{"compound": "Sc2NiAl8", "space_group": "P4/mmm", "system": "point defect Lu_Sc, 1 in 8", "method": "rev-vdW-DF2", "remark": "doubtful: it includes the strain energy of another functional's geometry", "substitution energy [eV]": 0.23}
{"compound": "MoNi2Si2", "space_group": "P4/mbm", "system": "point defect Sb_Si, 1 in 12", "method": "PET-OMat-S (machine-learned potential)", "substitution energy [eV]": 2.32}
{"compound": "In2GaP2As", "space_group": "Cm", "system": "point defect Si_P (site 2 of 4), 1 in 12", "method": "r2SCAN", "remark": "doubtful", "substitution energy [eV]": 1.94}
{"compound": "CsCo2Se2", "space_group": "I4/mmm", "system": "point defect Te_Se, 1 in 10", "method": "PET-OMat-S (machine-learned potential)", "substitution energy [eV]": 0.53}
{"compound": "PNO", "space_group": "I212121", "system": "point defect As_P, 1 in 12", "method": "r2SCAN", "remark": "doubtful: the cell isn't fully relaxed", "substitution energy [eV]": 3.33}
{"compound": "SrCo2Ga3", "space_group": "Cmcm", "system": "Ni substituting for Co, 1 in 8", "method": "r2SCAN+rVV10", "remark": "doubtful: it includes the strain energy of another functional's geometry", "substitution energy [eV]": -0.65}
{"compound": "BeHfSi", "space_group": "P63/mmc", "system": "point defect Sn_Si, 1 in 24", "method": "r2SCAN+SOC", "remark": "doubtful: it includes the strain energy of another functional's geometry", "substitution energy [eV]": 2.00}
{"compound": "Ag3VTe4", "space_group": "P-43m", "system": "point defect Se_Te, 1 in 16", "method": "r2SCAN", "substitution energy [eV]": -0.39}
{"compound": "H6AsNO4", "space_group": "I-42d", "system": "point defect Si_As, 1 in 4", "method": "AM05", "remark": "doubtful: it includes the strain energy of another functional's geometry", "substitution energy [eV]": -2.35}
{"compound": "GaAl2N2As", "space_group": "P3m1", "system": "point defect Zn_Al (site 3 of 4), 1 in 16", "method": "r2SCAN+D4", "remark": "doubtful", "substitution energy [eV]": 0.82}
{"compound": "FeBi2", "space_group": "I4/mcm", "system": "Sn substituting for Bi, 1 in 16", "method": "r2SCAN", "remark": "doubtful: it includes the strain energy of another functional's geometry", "substitution energy [eV]": -0.31}
{"compound": "TiNi2Al", "space_group": "P63/mmc", "system": "point defect Zn_Al, 1 in 8", "method": "LDA", "remark": "doubtful: it includes the strain energy of another functional's geometry", "substitution energy [eV]": 1.00}